Calculated properties

ZrSc2N2 (space group R-3m) / r2SCAN / elastic constant C11 325 GPa / elastic constant C12 75.4 GPa / elastic constant C13 50.4 GPa / elastic constant C33 253 GPa / elastic constant C44 21.9 GPa / elastic constant C14 -9.4 GPa